First-principles data

compound; symmetry; system; method; remark; result
surface reaction SiH3CH3(a) → CH3(a) + SiH3(a) on Si-terminated NiSi2(111) with Ni preadsorbed at 15.6 atoms nm⁻²; -; periodic surface cell of 1.15 square nanometres; rev-vdW-DF2; -; "stretched C-Si bond length in the TS geometry (bond breaking) 2.32 Å; magnitude of the imaginary vibrational wavenumber at the saddle point, slab kept rigid 184 cm⁻¹; net QTAIM charge on the adsorbate in the transition state 0.02 e; ΔE_ZPE‡ for the forward reaction -0.03 eV"
Ta4N3; I4/mmm, no. 139; Ni hopping between interstitial positions, vacancy-ordered B1 superstructure; r²SCAN; -; "QTAIM charge of Ni in the ground-state configuration -1.40 e; Ni magnetic moment in the lowest-energy configuration 0 μB; relaxation volume Ω_rel of the lowest-energy state 10.6 Å³; minimum Ni-Ta distance in the ground state 2.25 Å"
amorphous multicomponent oxide with In, Ga and Zn cations in a mole ratio of 1:1:4; -; "O atom (bonded to 2 In, 1 Ga and 1 Zn; 3.54 Å from the defect) at an O vacancy with one H 4.2 Å away (charge -1; as H on metal; the missing O was bonded to 1 In and 3 Zn; the metals nearest to the vacant site are Ga at 1.5 Å, In at 1.8 Å, Zn at 2.5 Å, Zn at 2.6 Å and Zn at 3.3 Å)"; HSE06 on r2SCAN geometries; "such values missed their lab check; a learned potential made the glass; metals trap two of the electrons, and in HSE06 such forms are almost never as stable as charge +1"; ¹⁷O NMR quadrupolar coupling parameter C_Q 2.86 MHz
amorphous indium gallium oxide with an atomic In:Ga ratio of 1:2; -; "O atom (neighbours Ga at 1.77 Å (which has 4 O), In at 2.13 Å (4 O), In at 2.14 Å (6 O); 2.95 Å from the defect) at an O vacancy (charge 0; the missing O was bonded to 3 Ga; nearest metals Ga at 1.5 Å, In at 2.2 Å, Ga at 2.8 Å, Ga at 2.9 Å and Ga at 3.4 Å)"; r²SCAN; "not checked against measurements; a learned potential made the glass; with the core hole its sign may differ"; "initial-state O 1s binding energy relative to the average for oxygen in the defect-free film -0.70 eV; change in the atom's initial-state O 1s binding energy on introducing the defect -0.65 eV"
gas-phase dissociation Sc(NH2)(OiPr)2 → Sc(OiPr)2 + NH2; -; -; ωB97M-V//ωB97X-D3(BJ); not checked against measurements; D_0 4.25 eV
InGaZnO4; P2/m, no. 10; O_i-O_i complex, ordered cations, spin moment of 0 μB in the 0 charge state and 1 μB in the -1 charge state, with the 0 state in a metastable geometry; HSE06; "a lower electronic state was found; it has rearranged away from the named sites; one charge is never the lowest (negative U); the pair isn't bound at some charges; such values missed their lab check"; Franck–Condon relaxation energy in charge state 0 after a vertical transition from charge state -1 2.60 eV
amorphous HfO2 sandwiched between TaN(001) electrodes with 4.8 additional O atoms/nm²; -; "O atom (bonded to 1 Ta at 2.10 Å and 3 Hf at 2.12 to 2.34 Å; 2.6 Å from the defect's centre; 2.0 Å into the amorphous HfO2 from the electrode's outer plane) at an O vacancy (2.0 Å into the amorphous HfO2 from the electrode's outer plane) in a stack"; r2SCAN ΔSCF; "atoms' shifts narrowly missed their lab check; one small model of the interface; the stack has a lower, rebuilt form; includes a wider rearrangement of the stack; atoms move off their sites; the oxide's binding energies are probably too high"; O 1s BE (vs. E_F, calibrated to one measured line) 531.09 eV
IrSi; Pnma, no. 62; vacancy-assisted Ag migration, at a Si lattice site with a paired Si vacancy, cell axes ordered b < a < c, rich limits bounded by the pure elements or by spontaneously forming vacancies, no competing compounds included; r²SCAN; "this method missed its lab check; diffusion in real samples may be far faster"; "activation energy of diffusion with equilibrium vacancies, Ir-rich 2.62 eV; activation energy of diffusion with equilibrium vacancies, Si-rich 4.08 eV"
amorphous multicomponent oxide with In, Ga and Zn cations in a mole ratio of 1:4:1; -; "14 O atoms (those within 4 Å of the defect) at an O vacancy holding one H (charge +1; as H on metal; the missing O was bonded to 1 In, 1 Ga and 2 Zn; nearest metals Zn at 1.9 Å, Zn at 1.9 Å, In at 2.2 Å, Ga at 2.5 Å and Ga at 3.6 Å)"; r²SCAN; "not checked against measurements; a learned potential made the glass; without the cell's charged background, about 0.2 eV higher per unit of positive charge"; average defect-induced change in the initial-state O 1s binding energy of the same atoms 0.15 eV
Si vacancy with added 3 H near the interface of HfO2/SiO2 on Si(001); -; 3.0 Å beneath the top (001) surface of Si in contact with SiO2, interface 1; HSE06; "one site in one model; shallow levels aren't counted"; "most stable defect charge state with the Fermi energy at the top of the silicon valence band 1 e; q at E_F = E_CBM of Si -1 e"
chlorine incorporated in place of oxygen in the amorphous Ga2O3 network; -; O site, first-shell Ga at 1.86, 1.94, 2.05 and 2.08 Å in the undefected cell; DD-PBE0; "a learned potential made the glass; not checked against measurements; one site in one model; includes a lasting rearrangement of the glass; a lower form of another sort isn't counted"; Fermi level, counted upwards from the conduction band minimum, at which the ion takes two electrons and parts into a neutral O vacancy and a distant ion (charge +1) -0.97 eV
monoclinic ZrO2; P21/c; Si on Zr's site next to Si on Zr's site, charge -1, spin 1/2, about C1 symmetry, nucleus: Zr with 7 O at 2.03 to 2.31 Å, 5.79 Å from the atom with the most spin; r2SCAN on HSE06 geometries; this charge is never the stable one; Voronoi spin population of the atom 0.015 electrons
gaseous GeH3(hmds); -; name: (bis(trimethylsilyl)amino)germane; r2SCAN-D4//ωB97X-D3(BJ); not checked against measurements; "vertical ionisation energy (VIE) 8.10 eV; first adiabatic ionization energy 7.74 eV"
amorphous Si4O5N2; -; reaction Si-N + HCl → Si-Cl + H-N of one molecule with one Si-N bond, at one 1.62 Å bond picked for a low transition state, with the attacked Si bonded to 4 N, and the leaving N to 2 Si at an angle of 142° to the bond; r2SCAN+rVV10; "barely checked against measurements; a learned potential made the glass; probably about 0.2 eV too low, to judge by coupled cluster on molecules; next to no barrier is left with zero-point energy; the attacked bond doesn't fully break"; transition-state energy above the molecule's lowest state beside the bond 0.04 eV
amorphous indium zinc oxide with an atomic In:Zn ratio of 2:1; -; "In atom (bonded to 5 O; 3.55 Å from the defect) at interstitial H (charge -1; as H on metal; nearest metals In at 1.8 Å, In at 1.8 Å, In at 3.2 Å, In at 3.5 Å and In at 3.6 Å)"; r²SCAN; "not checked against measurements; a learned potential made the glass; usually not the lowest form at this charge; includes a lasting rearrangement of the glass; without the cell's charged background, about 0.2 eV higher per unit of positive charge; with the core hole its sign may differ"; "initial-state In 1s binding energy relative to the average for indium in the defect-free film -0.07 eV; change in the atom's initial-state In 1s binding energy on introducing the defect 0.04 eV"
slab of Ge(111) whose top-layer atoms are each capped with one H; -; etch step (*Ge)Si(OH)3 + H2O(g) → *GeH + Si(OH)4(g) (H2O breaking the last Si-Ge back bond), lateral cell size: 1.25 nm²; r2SCAN+rVV10; -; "Si-O distance at the transition state (a bond that the reaction forms) 1.81 Å; Ge-H distance at the transition state (a bond that the reaction forms) 2.51 Å; scissile O–H bond length in the transition structure 0.99 Å; scissile Si–Ge bond length in the transition structure 3.11 Å"
amorphous indium zinc oxide with an atomic In:Zn ratio of 1:1; -; "O atom (bonded to 1 In and 2 Zn; 3.20 Å from the defect) at interstitial H (charge -1; as H on metal; nearest metals In at 1.8 Å, Zn at 2.6 Å, In at 3.1 Å, Zn at 3.1 Å and Zn at 3.1 Å)"; r²SCAN; "such values missed their lab check; a learned potential made the glass; usually not the lowest form at this charge"; "¹⁷O NMR quadrupolar coupling parameter C_Q 5.14 MHz; asymmetry parameter η of the electric field gradient tensor 0.57"
amorphous In-Ga-Zn oxide (In:Ga:Zn = 5:1:3); -; "O atom (bonded to 2 In and 2 Zn; 3.37 Å from the defect) at interstitial H (charge +1; as a hydroxyl; nearest metals Zn at 2.4 Å, Zn at 2.5 Å, Zn at 2.5 Å, In at 2.6 Å and In at 2.7 Å)"; r²SCAN; "such values missed their lab check; a learned potential made the glass; the structure isn't a minimum in HSE06; includes a lasting rearrangement of the glass; the sign means little, as η is near 1"; "¹⁷O NMR quadrupolar coupling parameter C_Q 2.16 MHz; asymmetry parameter η of the electric field gradient tensor 0.97"
TaF* → Ta* + F* on Al-terminated Al3Ta(110) with 8.6 F/nm² preadsorbed; -; periodic surface cell of 1.4 square nanometres; optB88-vdW//rev-vdW-DF2; "the same calculation in rev-vdW-DF2 missed its lab check on clean surfaces' barriers; the surface itself rearranges; the layer rearranges into a higher form than its reference, and a lower one may exist; the barrier may be too high, as the path starts above the reactants' lowest state; the saddle has no imaginary mode on a rigid slab"; forward activation barrier from the adsorbed reactant 2.10 eV
Ir(100): cyclo[CCH2CH2CHCHCHCH2CH]* → cyclo[CCH2CH2CCHCH2CHCH]* + H*; -; -; rev-vdW-DF2; this method missed its lab check; forward activation barrier from the adsorbed reactant 0.35 eV
SiH2I2* → SiHI2* + H* on Si-terminated C54-TiSi2(111) with 15.4 F/nm² preadsorbed; -; periodic surface cell of 1.36 square nanometres; optB88-vdW//rev-vdW-DF2; "the same calculation in rev-vdW-DF2 missed its lab check on clean surfaces' barriers; the layer has a lower arrangement that the search missed; the surface itself rearranges; counts from the reactant's rearranged layer; the top may be too high, as its layer is in a higher form than the reactant's; may include a further rebuilding of the surface"; transition-state energy relative to the gas-phase reactant 0.67 eV
amorphous multicomponent oxide with In, Ga and Zn cations in a mole ratio of 2:3:1; -; "In atom (bonded to 5 O; 2.50 Å from the defect) at interstitial H (charge -1; as a hydroxyl; nearest metals Zn at 2.4 Å, In at 2.5 Å, In at 2.5 Å, Ga at 2.7 Å and Ga at 2.7 Å)"; r²SCAN; "not checked against measurements; a learned potential made the glass; metals trap two of the electrons, and in HSE06 such forms are almost never as stable as charge +1; without the cell's charged background, about 0.2 eV higher per unit of positive charge; with the core hole its sign may differ"; "initial-state In 1s binding energy relative to the average for indium in the defect-free film 0.20 eV; change in the atom's initial-state In 1s binding energy on introducing the defect 0.08 eV"
GaAs (space group F-43m) doped with Zr to 1.4×10²¹ cm⁻³ (6.25% substitution of Ga); -; neutral dopants on a regular lattice, r2SCAN cell of the dopant-free crystal, SOC off; TASK on r2SCAN geometries; not checked against measurements; "mean energy of the lowest Zr d minority-channel level in the conduction band above the VB edge 2.73 eV; lower band edge of the lowest minority-channel Zr d resonance in the conduction band with respect to the VBM 2.21 eV; upper edge of the lowest minority-spin Zr d band in the conduction band, above the VBM 3.60 eV; filling of the lowest minority-spin Zr d level in the conduction band 0.0 %; percentage of the lowest minority-spin Zr d level in the conduction band residing on Zr 42 %"
hydroxylated α-Al2O3(0001) surface with 15.3 bridging OH groups per nm²; -; "band of the Hf-O stretch of O bonded to two Al and Hf (mixed with the Al-O stretch of O bonded to two Al and Hf; one mode per cell) at the reacting site before the step O-H* + O-HfCl3* → (O)2HfCl2* + HCl (earlier: HfCl4 binds at O-H and loses Cl as HCl), slab model with a cell area of 1.4 nm²"; rev-vdW-DF2; not checked against measurements; infrared intensity I_⊥ (per cell, field perpendicular to the surface plane) 95 km/mol